Computed values

MnBr2 (space group P-3m1) by r²SCAN+U+rVV10 -> shear modulus G 11.8 GPa, Young modulus 30.1 GPa, Poisson's ratio ν 0.27, density 4.42 g/cm3, bulk modulus 19.6 GPa, universal elastic anisotropy index 2.4; vs experiment: density 4.385 g/cm³ (CdI2 type, 298 K, pycnometry in toluene), bulk modulus 18.7 GPa
Cs3ScPo3 (space group C2/m) by r²SCAN+rVV10 -> closest Sc–Po contact distance 2.81 Å, closest Cs–Po contact distance 3.74 Å
W3Bi17O34 (space group P1) by r²SCAN+U -> Pugh's ratio B/G 1.78, P-wave velocity VP 3.16 km s⁻¹, S-wave velocity VS 1.79 km s⁻¹, mean sound velocity vm 1.99 km s⁻¹, Debye temperature TD 234 K, theoretical minimum κL 0.59 W/(m K)
ZnIrSr2 (space group R3m) by r²SCAN+rVV10 -> DOS at the Fermi level (SOC included) 0.83 per eV per atom